Calculated properties

| crystal | system | functional | remark | M_rms·V_cell for dopant scattering of holes (q = 0.73 Å⁻¹, states 0.32 eV from Ev) [eV Å³] |
|---|---|---|---|---|
| GaSb (F-43m) with Ge on 6.25% of the Sb sites (1.1×10²¹ cm⁻³) | periodic array of neutral dopants, at the undoped r2SCAN+rVV10 lattice, no spin-orbit coupling | TASK on r2SCAN geometries | not checked against measurements | 42 |